Computed values

ZrTiSi4 (Amm2), (010) surface, 9.0 Å film
functional: DFT (PBE)
remark: doubtful: it includes the strain energy of another functional's geometry
surface formation energy: 1.88 J m-2

rock-salt NbC (Fm-3m), (110) face, 11.0 Å thick layer
functional: DFT (PBE)
remark: doubtful: it includes the strain energy of another functional's geometry
surface formation energy: 3.00 J m-2
measured: NbC (Fm-3m): mean surface energy 2.35 J/m²

IrO2 (Pa-3), (110) face, 5.2 Å thick layer
functional: DFT (PBE)
remark: doubtful: it includes the strain energy of another functional's geometry
surface formation energy: 1.98 J m-2

WTiC2 (P-6m2), (11-20) face, 3.6 Å thick layer
functional: r2SCAN meta-GGA
surface formation energy: 2.21 J m-2

ordered Ga0.5Al0.5Sb (R3m), (11-20) face, 6.5 Å thick layer
functional: PBE+D3(BJ)
remark: doubtful: it includes the strain energy of another functional's geometry
surface formation energy: 0.76 J m-2

LaAuGe (P63mc), (11-20) face, 6.7 Å thick layer
functional: DFT (PBEsol)
surface formation energy: 1.29 J m-2

HgMgSeTe (R3m), (11-20) face, 9.0 Å thick layer
functional: MACE-MPA-0+D3(BJ) (machine-learned potential)
surface formation energy: 0.34 J m-2

PtNiGe2 (Pmc21), (010) face, 17.9 Å thick layer
functional: MACE-MPA-0 (machine-learned potential)
surface formation energy: 1.34 J m-2

CaGa2As2 (R-3m), (11-20) face, 4.0 Å thick layer
functional: PET-OMat-S (machine-learned potential)
surface formation energy: 0.54 J m-2

Ta2O5 (Cmmm), (010) surface, 13.1 Å film
functional: SevenNet-0+D3(BJ) (machine-learned potential)
surface formation energy: 0.85 J m-2

4H-ZnS, (11-20) face, 5.8 Å thick layer
functional: DFT (PBE)
surface formation energy: 0.42 J m-2

Ru2NiSi6 (Immm), (100) surface, 7.7 Å film
functional: SevenNet-l3i5 (machine-learned potential)
surface formation energy: 1.39 J m-2